First-principles data

Compound; Symmetry; Method; Result
Lu2Pd3S6; Im-3m; HSE06 with spin-orbit coupling; "HSE06 direct–fundamental gap difference including SOC 0.00 eV; decrease in the HSE06 bandgap on including SOC 0.06 eV"
wurtzite-stannite Ag₂S₄SiZn; -; HSE06 with spin-orbit coupling; "HSE06 direct–fundamental gap difference including SOC 0.00 eV; decrease in the HSE06 bandgap on including SOC 0.00 eV"
GePdS₃; Pmma, #51; HSE06 with spin-orbit coupling; "HSE06 direct–fundamental gap difference including SOC 0.25 eV; decrease in the HSE06 bandgap on including SOC 0.00 eV"
Pb₂Ra₅Te₄; R3̄m, #166; HSE06 with spin-orbit coupling; "HSE06 direct–fundamental gap difference including SOC 0.09 eV; decrease in the HSE06 bandgap on including SOC -0.26 eV; energy gap Eg from HSE06 neglecting spin-orbit interaction 0.00 eV"
O₂₈Pb₉Ti₅; P1̄, #2; HSE06 with spin-orbit coupling; "HSE06 direct–fundamental gap difference including SOC 0.00 eV; decrease in the HSE06 bandgap on including SOC -0.01 eV"
HgK₂Sn; P6₃/mmc, #194; HSE06 with spin-orbit coupling; "HSE06 direct–fundamental gap difference including SOC 0.12 eV; decrease in the HSE06 bandgap on including SOC -0.39 eV"
B₂H₈Hg₃Te₂; P1, #1; HSE06 with spin-orbit coupling; "HSE06 direct–fundamental gap difference including SOC 0.13 eV; decrease in the HSE06 bandgap on including SOC 0.06 eV"
Pt₄Sb₄Zr₃; I4̄2m, #121; HSE06 with spin-orbit coupling; "HSE06 direct–fundamental gap difference including SOC 0.45 eV; decrease in the HSE06 bandgap on including SOC 0.11 eV"
PoTeSe; Cmc21; HSE06 with spin-orbit coupling; "HSE06 direct–fundamental gap difference including SOC 0.25 eV; decrease in the HSE06 bandgap on including SOC 0.40 eV; energy gap Eg from HSE06 neglecting spin-orbit interaction 0.72 eV"
Pt₄Sb₄Th₃; P4̄3m, #215; HSE06 with spin-orbit coupling; "HSE06 direct–fundamental gap difference including SOC 0.14 eV; decrease in the HSE06 bandgap on including SOC -0.05 eV"
BaTa2Se4; Pmm2; HSE06 with spin-orbit coupling; "HSE06 direct–fundamental gap difference including SOC 0.07 eV; decrease in the HSE06 bandgap on including SOC 0.17 eV"
K5NaHg3PbSn2; C2/m; HSE06 with spin-orbit coupling; "HSE06 direct–fundamental gap difference including SOC 0.09 eV; decrease in the HSE06 bandgap on including SOC -0.51 eV; energy gap Eg from HSE06 neglecting spin-orbit interaction 0.00 eV"
CdLiNaSe₄Si; Pc, #7; HSE06 with spin-orbit coupling; "HSE06 direct–fundamental gap difference including SOC 0.07 eV; decrease in the HSE06 bandgap on including SOC 0.03 eV"
Bi₄CaFr₄Sr₃; P4/nmm, #129; HSE06 with spin-orbit coupling; "HSE06 direct–fundamental gap difference including SOC 0.00 eV; decrease in the HSE06 bandgap on including SOC 0.49 eV"
As₂Ba₂Hg; Cmc2₁, #36; HSE06 with spin-orbit coupling; "HSE06 direct–fundamental gap difference including SOC 0.00 eV; decrease in the HSE06 bandgap on including SOC 0.04 eV"
Ba₂S₅Se₃Ta₄; Pm, #6; HSE06 with spin-orbit coupling; "HSE06 direct–fundamental gap difference including SOC 0.16 eV; decrease in the HSE06 bandgap on including SOC 0.00 eV"
Ag₂CdGeSe₂Te₂; C2, #5; HSE06 with spin-orbit coupling; "HSE06 direct–fundamental gap difference including SOC 0.00 eV; decrease in the HSE06 bandgap on including SOC 0.17 eV"